Simulation summary

With transition-state theory on r2SCAN+rVV10, we obtain for the reaction SiH(NMe2)3 → SiH(NMe2)2* + NMe2* (dissociative adsorption) on bare Ge(100), with buckled dimers (p(2×2)) (1.28 nm² cell) (remark: this method missed its lab check on barriers; a higher saddle may lie on the way) a log10 of the rate constant in s⁻¹ from the adsorbed state at 100 °C of -0.3, a log10 of the rate constant in s⁻¹ from the adsorbed state at 200 °C of 2.5, a log10 of the rate constant in s⁻¹ from the adsorbed state at 300 °C of 4.3 and a log10 of the rate constant in s⁻¹ from the adsorbed state at 400 °C of 5.5.
Calculations on a Zn atom (bonded to 4 O; 3.02 Å from the defect) at interstitial H (charge +1; as a hydroxyl; nearest metals Zn at 2.5 Å, Ga at 2.7 Å, In at 2.8 Å, Zn at 3.0 Å and Zn at 3.1 Å) in a-InGaZnO (In:Ga:Zn = 1:3:6) with DFT (r2SCAN) (remark: such values missed their lab check; a learned potential made the glass; the sign means little, as η is near 1) yield a ⁶⁷Zn C_Q of -14.6 MHz and an EFG tensor asymmetry of 0.94.
With ωB97M-V//ωB97X-D3(BJ), we obtain for the product complex of the gas-phase ligand exchange Cu(dmap)2 + AlCl3 → Cu(dmap)Cl + Al(dmap)Cl2 (doublet; dmap: 1-dimethylamino-2-propoxide) (remark: not checked against measurements) a ΔH_298 with respect to the isolated reactants of -330.4 kJ mol⁻¹.
With r2SCAN+rVV10, we obtain for an O atom (bonded to H and C, and to Hf of the surface; donating an H bond to O) of intact adsorbed MeOH on OH-terminated m-HfO<sub>2</sub>(001) (7.6 bridging OH nm⁻²) (coverage 0.95 per nm²) an O–H bond length of 0.99 angstrom, an O–C bond length of 1.44 angstrom, an adsorbate–surface O–Hf bond length of 2.36 angstrom, a donated H-bond length (H···O) of 1.89 angstrom and a height relative to the topmost heavy atom of the surface before adsorption of 0.8 angstrom.
With RPBE//rev-vdW-DF2, we obtain for the surface reaction Si<sub>2</sub>H<sub>6</sub>(ads) → 2 SiH<sub>3</sub>(ads) on Mo(110) with 2.3 preadsorbed Cp ligands per nm² (1.75 nm² cell) (remark: an adsorbed state may be short-lived; it may split as it lands; the path may rise further; only an estimate, as no saddle converged; the reactant is unbound in this method, so this means little) a transition-state energy relative to the adsorbed reactant of 0.30 eV.
With HSE06-D3(BJ)//r2SCAN+rVV10, we obtain for the reaction I* + H* → HI(g) (recombinative desorption) at two top atoms that face each other across a trough (Ge-I and Sn-H) on otherwise hydrogen-terminated Ge(110) surface (1.36 nm² cell) (remark: r2SCAN+rVV10 missed its lab check on barriers; no saddle was found) an E<sub>act</sub> of 2.52 eV.
Calculations on the gas-phase ligand-exchange reaction TaH<sub>2</sub>Cl<sub>3</sub> + SiH<sub>4</sub> → TaH<sub>3</sub>Cl<sub>2</sub> + SiH<sub>3</sub>Cl with PW6B95-D3(BJ)//ωB97X-D3(BJ) (remark: not checked against measurements) yield an enthalpy change of the reaction at 298 K of 68.8 kJ mol⁻¹.
Calculations on the Al–N complex (Al<sub>Y</sub>–N<sub>O</sub>) in C-type Y<sub>2</sub>O<sub>3</sub> (charge 0, C1 symmetry, atom: the defect's N, with 1 Al, 3 Y and 3 O as neighbours) with DFT (r2SCAN) yield a maximum eigenvalue of the atom's 3×3 on-site Hessian block (all other atoms frozen) of 13.5 eV/Å², a middle eigenvalue of the on-site force-constant matrix with all other atoms held fixed of 6.25 eV/Å² and an on-site force constant along the softest direction (all other atoms fixed) of 5.91 eV/Å².
Calculations on the gas-phase ion-pair formation e⁻ + Hf(NH2)2(NMe2) → Hf(NH2)2⁻ + NMe2⁺ (rearranged) + e⁻ with PBE0-D3(BJ)//ωB97X-D3(BJ) (remark: not checked against measurements) yield a thermodynamic threshold (T = 0 K) of 9.53 eV.
With r2SCAN+rVV10, we obtain for a T-phase (P4mm) PbZr<sub>0.5</sub>Ti<sub>0.5</sub>O<sub>3</sub> (001) layer between two grounded Pt (001) contacts (16 cation planes thick, ending in (Zr,Ti)O2 below and PbO above, ordered alloy, fcc Pt strained to fit the film, abrupt single-domain model, polarized away from the top interface) (remark: not checked against measurements) an out-of-plane polarization at the film center normalized to the bulk value of 91 %.
Calculations on the CF<sub>3</sub>/Rh(100) adsorption system with rev-vdW-DF2 yield a net adsorbate charge (Bader partitioning of the electron density) of -0.35 e, an adsorption-induced work function shift Δφ for a surface area of 1.16 nm² per adsorbate of 0.33 eV and a highest harmonic vibrational frequency of the adsorbate of 980 cm⁻¹.
Calculations on an ordered monolayer of the carboxylic acid C13H26O2 (R-COOH → RCOO* + H*, R = dodecyl, H* on a surface anion) on bare tetragonal SrTiO3(001), TiO2-ended (3.3 molecules per nm², 1 per cell) with optB88-vdW on rev-vdW-DF2 geometries (remark: this kind of calculation missed its lab check; such changes were mostly too negative) yield a vacuum level shift ΔE<sub>vac</sub> on coating, excluding band bending of -0.94 eV.
Calculations on the fourth transition state in the aqueous cleavage of the Si-N bond of Si(NH2)2(OH)-NHSiH3 (a cluster model of silicon nitride) by acid hydrolysis with H3O⁺ (6 further explicit waters, etchant at 1 mol/L, associative path; at this point: 2 H transfers) with B3LYP-D4/C-PCM yield a Si–N(leaving group) distance of 1.735 angstrom and an abs(ν<sub>imag</sub>) of 662 cm⁻¹.
With binary-encounter-Bethe (BEB) theory on G0W0 levels//ωB97X-D3(BJ), we obtain for gaseous MgH(NEt2) (name: (diethylamido)hydridomagnesium) (remark: this method missed its lab check) a peak total electron-impact ionisation cross-section of 18.0 Å².
With rev-vdW-DF2, we obtain for the band of the O-H stretch of hydrogen-bonded OH bonded to two Al (one mode per cell) at the reacting site after the step O-H* + SiH3(NSi2H6) → O-SiH3* + disilazane on hydroxylated α-Al2O3(0001), with 15.3 bridging OH per nm² (1.4 nm² cell) (remark: the product may have lower forms) a bond length averaged over the stretching bonds of 0.971 angstrom.
With hybrid DFT (HSE06), we obtain for a Si dangling bond (backed by two Ge and one Si) near the interface of HfO2/SiO2 on Si0.75Ge0.25(001) strained to Si (0.6 Å into the Si0.75Ge0.25 from interface 4, the lower (001) face of Si0.75Ge0.25 against SiO2, total charge -1, reaction: Si-H → bare Si + H in a nearby bond) (remark: one path at one site in one model; the bonds that change differ from those named; this method missed its lab check) an activation energy of the reverse reaction of 0.49 eV.